Within HSE, GeVO(PO4) [Pna21] is found to have a formation energy from the elements of -2.11 eV atom⁻¹.

Within HSE, tetragonal MgSb2Si [I-42d, No. 122] is found to have a formation energy from the elements of -0.12 eV atom⁻¹.

Within r²SCAN, Li2V6O13 [C2/m] is found to have a formation energy from the elements of -2.57 eV atom⁻¹.

triclinic GeMn4O24Sb4Sr7 [P1, No. 1] was studied in r²SCAN, where its formation energy from the elements equals -2.34 eV atom⁻¹.